First-principles data

| Compound | Space group | Method | Result |
|---|---|---|---|
| lead zirconium oxide (PbZrO3) | R-3 | r²SCAN+rVV10 | exfoliation energy 20.0 meV Å⁻²; E_exf 54 meV/atom; monolayer ionization potential 5.35 eV |
| AgBSe2 | P-1 | r²SCAN+rVV10 | exfoliation energy 12.6 meV Å⁻²; E_exf 50 meV/atom; exfoliation energy E_exf referenced to a more stable stacking sequence 14.8 meV Å⁻²; monolayer ionization potential 5.82 eV |
| zirconium selenide (ZrSe5) | Cmcm | r²SCAN+rVV10 | exfoliation energy 16.8 meV Å⁻²; E_exf 64 meV/atom; work function of the layer 5.16 eV; layer thickness between outermost atomic planes 5.26 Å; bulk interlayer spacing 6.90 Å |
| Ni2AsTe2 | P63/mmc | r²SCAN+rVV10 | exfoliation energy 25.3 meV Å⁻²; E_exf 61 meV/atom; exfoliation energy E_exf referenced to a more stable stacking sequence 25.9 meV Å⁻²; monolayer density of states at the Fermi level 0.50 per eV per atom; work function of the layer 4.63 eV |
| manganese vanadium selenide (MnVSe4) | C2/m | r²SCAN+rVV10 | exfoliation energy 23.0 meV Å⁻²; E_exf 82 meV/atom; monolayer density of states at the Fermi level 0.23 per eV per atom; work function of the layer 5.57 eV; net magnetic moment of the monolayer 4.18 μB per formula unit |
| indium hafnium iodide (In2HfI6) | R-3 | r²SCAN+rVV10 | exfoliation energy 12.7 meV Å⁻²; E_exf 79 meV/atom; monolayer ionization potential 5.79 eV |
| yttrium zirconium telluride (YZrTe4) | P2/m | r²SCAN+rVV10 | exfoliation energy 22.2 meV Å⁻²; E_exf 109 meV/atom; monolayer density of states at the Fermi level 0.38 per eV per atom; work function of the layer 5.91 eV; layer thickness between outermost atomic planes 3.72 Å |
| magnesium mercury chloride (MgHgCl4) | C2/m | r²SCAN+rVV10 | exfoliation energy 11.8 meV Å⁻²; E_exf 48 meV/atom; monolayer ionization potential 7.91 eV; single-layer electron affinity 4.74 eV |
| lead iodide (PbI2) | R-3m | r²SCAN+rVV10 | exfoliation energy 11.0 meV Å⁻²; E_exf 66 meV/atom; exfoliation energy E_exf referenced to a more stable stacking sequence 11.2 meV Å⁻² |
| Te2SeO7 | Pmn21 | r²SCAN+rVV10 | exfoliation energy 42.4 meV Å⁻²; E_exf 87 meV/atom; rigid-layer exfoliation energy 57.1 meV Å⁻² |
| CuSbSe3 | Cmc21 | r²SCAN+rVV10 | exfoliation energy 24.3 meV Å⁻²; E_exf 62 meV/atom; exfoliation energy E_exf referenced to a more stable stacking sequence 25.3 meV Å⁻²; monolayer density of states at the Fermi level 0.80 per eV per atom; work function of the layer 5.66 eV |
| PtGeF6 | C2/m | r²SCAN+rVV10 | exfoliation energy 16.9 meV Å⁻²; E_exf 51 meV/atom; monolayer ionization potential 7.86 eV; single-layer electron affinity 5.66 eV |
| molybdenum sulfide (MoS2) | P-6m2 | r²SCAN+rVV10 | exfoliation energy 19.9 meV Å⁻²; E_exf 58 meV/atom; exfoliation energy E_exf referenced to a more stable stacking sequence 22.7 meV Å⁻²; monolayer ionization potential 6.16 eV |
| calcium iridium boride (Ca2IrB) | R3m | r²SCAN+rVV10 | exfoliation energy 84.8 meV Å⁻²; E_exf 245 meV/atom; monolayer density of states at the Fermi level 0.66 per eV per atom; work function of the layer 3.73 eV; layer thickness between outermost atomic planes 4.12 Å |
| Li2B2O4(OH)4 | P21/c | r²SCAN+rVV10 | exfoliation energy 38.2 meV Å⁻²; E_exf 46 meV/atom; monolayer ionization potential 6.38 eV; single-layer electron affinity 1.83 eV; layer thickness between outermost atomic planes 5.41 Å |
| CeCmPo6 | Amm2 | r²SCAN+rVV10 | exfoliation energy 22.2 meV Å⁻²; E_exf 57 meV/atom; monolayer density of states at the Fermi level 0.32 per eV per atom; vacuum level shift ΔE_vac across the layer 0.06 eV; layer thickness between outermost atomic planes 9.47 Å |
| niobium vanadium telluride (NbV2Te6) | C2/m | r²SCAN+rVV10 | exfoliation energy 22.4 meV Å⁻²; E_exf 86 meV/atom; monolayer density of states at the Fermi level 0.32 per eV per atom; work function of the layer 5.05 eV; layer thickness between outermost atomic planes 3.67 Å |
| SnHPO3 | Cc | r²SCAN+rVV10 | exfoliation energy 21.5 meV Å⁻²; E_exf 50 meV/atom; monolayer ionization potential 6.39 eV |
| niobium telluride (NbTe3) | Cmcm | r²SCAN+rVV10 | exfoliation energy 24.5 meV Å⁻²; E_exf 67 meV/atom; exfoliation energy E_exf referenced to a more stable stacking sequence 27.2 meV Å⁻²; monolayer density of states at the Fermi level 0.37 per eV per atom; work function of the layer 4.42 eV |
| FeSbO2At | P21/m | r²SCAN+rVV10 | exfoliation energy 19.7 meV Å⁻²; E_exf 56 meV/atom; monolayer ionization potential 4.38 eV; single-layer electron affinity 4.10 eV |
| MgBi2 | P4/nmm | r²SCAN+rVV10 | exfoliation energy 177.5 meV Å⁻²; E_exf 622 meV/atom; monolayer density of states at the Fermi level 0.47 per eV per atom; work function of the layer 5.08 eV; layer thickness between outermost atomic planes 10.12 Å |
| TiAt2 | P-3m1 | r²SCAN+rVV10 | exfoliation energy 14.7 meV Å⁻²; E_exf 76 meV/atom; monolayer ionization potential 4.23 eV |
| HgAsP | Cm | r²SCAN+rVV10 | exfoliation energy 34.8 meV Å⁻²; E_exf 224 meV/atom; vacuum level shift ΔE_vac across the layer 0.28 eV |
| GdSbI6 | C2 | r²SCAN+rVV10 | exfoliation energy 11.4 meV Å⁻²; E_exf 70 meV/atom; exfoliation energy E_exf referenced to a more stable stacking sequence 11.7 meV Å⁻² |